Calculated properties

At the PBEsol+SOC level, orthorhombic lithium chromium chloride Li5CrCl8 [#65] shows a highest spin moment of any atom of 2.858 μB and a max. abs. orbital moment on a single atom of 0.021 μB.
According to DFT-r2SCAN, the (100) surface plane of tetragonal Ca2CuFeO3S [#129] (thickness t = 7.5 Å) has a highest spin moment of any atom of 3.893 μB.
According to AM05, orthorhombic ytterbium cobalt nickel silicide YbCoNiSi2 [#22] (remark: 4f moments left out) has a highest spin moment of any atom of 0.000 μB.
At the DFT-r2SCAN level, nickel replacing cobalt (8-fold site) in tetragonal Fe-Co-Al compound FeCo3Al2 [#123] (sublattice concentration 1/12) shows a highest spin moment of any atom of 2.967 μB.
According to DFT-HSE06, trigonal Ru-Rh-Co compound RuRhCo [#156] has a highest spin moment of any atom of 2.224 μB.
According to HISS, the (110) surface of Sc2CrF8 [C2/m] (15.3 Å film) has a highest spin moment of any atom of 3.335 μB.
According to DFT-r2SCAN, the (010) surface plane of orthorhombic iridium(IV) fluoride [#43] (thickness t = 11.9 Å) has a highest spin moment of any atom of 1.422 μB.
At the HSE12 level, L12 Fe3Ga [Pm-3m] shows a highest spin moment of any atom of 3.120 μB. Experimentally, Fe3Ga (Fm-3m) has an ordered moment of 1.5 μB (for Fe, 298 K, site A).
At the DFT-PBEsol level, the (11-20) surface plane of trigonal potassium manganese vanadium fluoride KMnVF6 [#149] (thickness t = 10.9 Å) shows a highest spin moment of any atom of 4.308 μB.
At the DFT-r2SCAN level, triclinic magnesium vanadium oxide MgV4O10 [#2] shows a highest spin moment of any atom of 0.777 μB.
According to DFT-r2SCAN, the (110) surface plane of tetragonal Zr-Fe-Co compound Zr5Fe4Co [#123] (thickness t = 6.6 Å) has a highest spin moment of any atom of 2.567 μB.
According to mTASK, LiMnSb [P4/nmm] has a highest spin moment of any atom of 4.515 μB.